We ran r2SCAN meta-GGA on Ir1 O4 Y1 (#14) (remark: has imaginary modes; may be too low, without LO-TO splitting) and found that its maximum phonon wavenumber is 723 1/cm.

We ran r2SCAN meta-GGA on Al1 Gd3 S7 V1 (#173) (at T = 300 K) and found that its phonon frequency below which 50% of the heat is carried for a grain size of 100 nm is 45 1/cm and its phonon frequency below which 90% of the heat is carried for a grain size of 100 nm is 153 1/cm.

We ran r2SCAN meta-GGA on Cr1 O5 Se1 (#2) (at T = 600 K) and found that its phonon frequency below which 50% of the heat is carried for a grain size of 100 nm is 97 1/cm and its phonon frequency below which 90% of the heat is carried for a grain size of 100 nm is 477 1/cm.

We ran r²SCAN and r²SCAN+rVV10 on Al1 Ga1 Mg1 Se4 (#82) and found that its high-frequency relative permittivity is 5.41, its ionic contribution to the dielectric constant is 2.61, its index of refraction (n) is 2.33, its birefringence δ is 0.052, its normal-incidence reflectance below the band gap is 0.159 and its electronic polarizability is 25.0 Å³ per formula unit.